First-principles data

Cu self-adatom on Cu(100) with 25 at.% Al in the outermost layer by PBEsol (remark: not checked against measurements; the added element's arrangement is assumed) → Ed (hopping, easiest direction) 0.595 eV, adatom–substrate atom exchange barrier 0.954 eV
isolated Co adatom on Ru(0001) with 25% Si in the top layer by r2SCAN+rVV10 (remark: not checked against measurements; the slab's magnetism may be an artefact; the added element's arrangement is assumed) → Ed (hopping, easiest direction) 0.288 eV, adatom–substrate atom exchange barrier 0.907 eV